Computed values

Bi4Te2Se (space group R-3m), +1.6% uniaxial strain along [1-100], other dimensions held by GFN1-xTB (tight binding) => energy difference ΔE with respect to the unstrained lattice 2.642 meV/atom, uniaxial tensile stress (negative in compression) 1.761 GPa
Ba$_2$SrTi$_3$O$_9$ (space group P-3m1), uniaxially strained by -2% along [11-20] by rigid-ion Morse (force field) => energy difference ΔE with respect to the unstrained lattice 3.938 meV/atom, uniaxial tensile stress (negative in compression) -5.106 GPa
Sr2HfTiO6 (space group I4/m), -0.5% biaxial strain in the (001) plane by vdW-DF2 => energy difference ΔE with respect to the unstrained lattice 0.623 meV/atom, average in-plane stress (tensile positive) -1.424 GPa
RuCo3Si4 (space group R3), +4.5% biaxial strain in the (10-10) plane, other dimensions held by MACE-MPA-0 (machine-learned potential) => energy difference ΔE with respect to the unstrained lattice 64.33 meV/atom, average in-plane stress (tensile positive) 17.15 GPa
Pb2ZrSnSe6 (space group Cm), +1.5% shear strain between [100] and [010] by PET-OMat-S (machine-learned potential) => energy difference ΔE with respect to the unstrained lattice 0.229 meV/atom, stress in shear 0.144 GPa
zinc-blende SnC, uniaxially strained by +1.6% along [110] by PBEsol+D3(BJ) => energy difference ΔE with respect to the unstrained lattice 2.632 meV/atom, uniaxial tensile stress (negative in compression) 3.576 GPa
MgZnO$_2$ (space group P-6m2), +1.6% strain along [0001], no Poisson relaxation by PBEsol+D3(BJ) => energy difference ΔE with respect to the unstrained lattice 2.023 meV/atom, uniaxial tensile stress (negative in compression) 3.616 GPa
MgZnAl$_4$O$_8$ (space group F-43m), uniaxially strained by -2% along [001] by PBE => energy difference ΔE with respect to the unstrained lattice 2.053 meV/atom, uniaxial tensile stress (negative in compression) -3.192 GPa
Cd$_4$TeS$_3$ (space group P-43m), uniaxially strained by +2.4% along [111] by Stillinger-Weber (force field) => energy difference ΔE with respect to the unstrained lattice 4.465 meV/atom, uniaxial tensile stress (negative in compression) 2.215 GPa
Pb$_2$TiSnO$_6$ (space group Pmm2), biaxially strained by -1% in the (100) plane by MACE-MPA-0 (machine-learned potential) => energy difference ΔE with respect to the unstrained lattice 1.602 meV/atom, average in-plane stress (tensile positive) -1.929 GPa
CdFeTe2 (space group P-4m2), +2% biaxial strain in the (001) plane by MACE-MPA-0 (machine-learned potential) => energy difference ΔE with respect to the unstrained lattice 3.463 meV/atom, average in-plane stress (tensile positive) 0.865 GPa
VSe (space group Cmcm), biaxially strained by +2% in the (001) plane by MACE-MPA-0 (machine-learned potential) (remark: doubtful: it relaxed to a cell whose proportions differ from the given one's by over 8%) => energy difference ΔE with respect to the unstrained lattice 3.396 meV/atom, average in-plane stress (tensile positive) 1.474 GPa
Sc$_3$In$_2$AlN$_6$ (space group C2/m), biaxially strained by -1.6% in the (001) plane by MACE-MPA-0+D3(BJ) (machine-learned potential) => energy difference ΔE with respect to the unstrained lattice 7.283 meV/atom, average in-plane stress (tensile positive) -6.703 GPa
Ba$_3$HfTi$_2$O$_9$ (space group Cmmm), uniaxially strained by +1% along [100] by PBE => energy difference ΔE with respect to the unstrained lattice 1.017 meV/atom, uniaxial tensile stress (negative in compression) 2.558 GPa
Ag$_6$InSn (space group P4/mmm), biaxially strained by +3% in the (001) plane by LDA (remark: doubtful) => energy difference ΔE with respect to the unstrained lattice 2.935 meV/atom
TaNb$_4$CN$_4$ (space group Amm2), shear strain of +2.25% between the [010] and [100] directions by PET-OMAD-S (machine-learned potential) => energy difference ΔE with respect to the unstrained lattice 2.917 meV/atom, stress in shear 3.824 GPa
HfVN$_2$F$_2$ (space group Pm), shear strain of +1.5% between the [100] and [010] directions by PET-OMat-S (machine-learned potential) => energy difference ΔE with respect to the unstrained lattice 0.746 meV/atom, stress in shear 0.653 GPa
SnGeSiS$_6$ (space group Cc), biaxially strained by -3% in the (001) plane, cell otherwise fixed by PBE => energy difference ΔE with respect to the unstrained lattice 7.659 meV/atom, average in-plane stress (tensile positive) -1.590 GPa
Ti$_5$Ge$_3$ (space group P6$_3$/mcm), uniaxially strained by -1.5% along [0001] by SevenNet-0 (machine-learned potential) => energy difference ΔE with respect to the unstrained lattice 1.545 meV/atom, uniaxial tensile stress (negative in compression) -2.033 GPa
Sr$_2$CuO$_3$ (space group Immm), biaxially strained by +1% in the (001) plane by PET-OMat-S (machine-learned potential) => energy difference ΔE with respect to the unstrained lattice 1.479 meV/atom, average in-plane stress (tensile positive) 1.558 GPa
In$_2$B$_2$P$_3$As (space group Pmm2), biaxially strained by -0.75% in the (100) plane by PBEsol => energy difference ΔE with respect to the unstrained lattice 1.211 meV/atom, average in-plane stress (tensile positive) -1.504 GPa
SnO$_2$, two-dimensional crystal, uniaxially strained in-plane by +2%, normal to a shortest lattice vector, remaining dimensions unchanged by PBEsol => energy difference ΔE with respect to the unstrained lattice 4.580 meV/atom, σ$_{2D}$ (uniaxial, tensile positive) 2.575 N/m
MnCo$_3$ (space group P4/mmm), biaxially strained by +2% in the (001) plane, cell otherwise fixed by MACE-MPA-0 (machine-learned potential) => energy difference ΔE with respect to the unstrained lattice 9.165 meV/atom, average in-plane stress (tensile positive) 6.187 GPa
Mg$_4$HfSiO$_8$ (space group C2/m), +2% strain along [010], no Poisson relaxation by PET-OMAD-S (machine-learned potential) => energy difference ΔE with respect to the unstrained lattice 3.110 meV/atom, uniaxial tensile stress (negative in compression) 4.601 GPa
PbCd$_2$F$_6$ (space group I4/mmm), biaxially strained by -1.5% in the (001) plane by PBE => energy difference ΔE with respect to the unstrained lattice 3.572 meV/atom, average in-plane stress (tensile positive) -2.283 GPa
Nb3Mo3C4 (space group P4mm), +1.6% biaxial strain in the (001) plane, other dimensions held by MACE-MPA-0 (machine-learned potential) => energy difference ΔE with respect to the unstrained lattice 14.18 meV/atom, average in-plane stress (tensile positive) 10.93 GPa
Tl$_3$AsSe$_2$S (space group Cm), biaxially strained by +0.75% in the (001) plane by PET-OMat-S (machine-learned potential) => energy difference ΔE with respect to the unstrained lattice 0.113 meV/atom, average in-plane stress (tensile positive) 0.079 GPa
B20 CoSi (space group P213), +1% biaxial strain in the (001) plane, other dimensions held by PET-OMAD-S (machine-learned potential) => energy difference ΔE with respect to the unstrained lattice 3.372 meV/atom, average in-plane stress (tensile positive) 4.993 GPa
Ga3AsSb2 (space group P3m1), +2% biaxial strain in the (0001) plane by CHGNet 0.3.0 (machine-learned potential) => energy difference ΔE with respect to the unstrained lattice 3.015 meV/atom, average in-plane stress (tensile positive) 0.838 GPa
BaHfN2 (space group R3m), -1.2% biaxial strain in the (0001) plane by LDA => energy difference ΔE with respect to the unstrained lattice 3.575 meV/atom, average in-plane stress (tensile positive) -2.627 GPa
TaNbC (space group P3m1), biaxially strained by -1.5% in the (11-20) plane by SevenNet-l3i5 (machine-learned potential) => energy difference ΔE with respect to the unstrained lattice 8.724 meV/atom, average in-plane stress (tensile positive) -6.638 GPa
Sn2GeSiO8 (space group Cmm2), -3.6% biaxial strain in the (010) plane by rigid-ion Morse (force field) => energy difference ΔE with respect to the unstrained lattice 51.59 meV/atom, average in-plane stress (tensile positive) -23.73 GPa